Computed values

Ga4TeSeS2 (space group P3m1) by PBE+D3(BJ) (remark: without LO-TO splitting) → highest phonon wavenumber at q = 0 (without LO–TO splitting) 318 cm^-1
NaSr2O6Cl (space group Fm-3m) by DFT-PBEsol (remark: without LO-TO splitting) → highest phonon wavenumber at q = 0 (without LO–TO splitting) 695 cm^-1